DFT results

Hg₃Yb [#194] | r2SCAN | volume: 23.9 Å³ per atom
CuF₈Zn₂ [#12] | r2SCAN | volume: 11.2 Å³ per atom
Pd₃ScZn₂ [#65] | r2SCAN | volume: 15.0 Å³ per atom
AgGaSr₂ [#38] | r2SCAN | volume: 31.5 Å³ per atom
As₆Ce₂PuSr₃ [#12] | r²SCAN+rVV10 | volume: 28.2 Å³ per atom
Ag2BeBr4 [I-42m] | r²SCAN+rVV10 | volume: 27.9 Å³ per atom
HfSc₅ [#38] | r2SCAN | volume: 24.3 Å³ per atom
SrYTe2 [R-3m] | r²SCAN+rVV10 | volume: 32.3 Å³ per atom
EuI₆Na₃ [#5] | r²SCAN+rVV10 | volume: 37.9 Å³ per atom
BiSb₁₁ [#8] | r²SCAN+rVV10 | volume: 31.1 Å³ per atom
FeN₃NpRb [#2] | r2SCAN | volume: 18.5 Å³ per atom
MnPdS₄ [#74] | r2SCAN | volume: 19.4 Å³ per atom
AcBrTe [#62] | r²SCAN+rVV10 | volume: 32.8 Å³ per atom
Tl2PbMo2O8 [R-3m] | r2SCAN | volume: 17.6 Å³ per atom
CdF₈RbSr₂ [#47] | r2SCAN | volume: 16.6 Å³ per atom
C₁₆H₁₃IN₂S [#2] | r²SCAN+rVV10 | volume: 11.1 Å³ per atom
Bi₂MgRb₂Sr [#26] | r²SCAN+rVV10 | volume: 36.9 Å³ per atom
CuSe₅Sr₂Zr [#36] | r²SCAN+rVV10 | volume: 24.7 Å³ per atom
As₂AuCsK₄ [#194] | r²SCAN+rVV10 | volume: 35.1 Å³ per atom
YRh2IrC [P4/mmm] | r2SCAN | volume: 14.5 Å³ per atom
BaPtSb [#187] | r²SCAN+rVV10 | volume: 29.3 Å³ per atom
AlCu₂IrSc₄ [#166] | r2SCAN | volume: 17.6 Å³ per atom
Na₃PuS₆Ti₂ [#12] | r2SCAN | volume: 20.2 Å³ per atom
AlCo₈Fe₄Si₃ [#166] | r2SCAN | volume: 11.1 Å³ per atom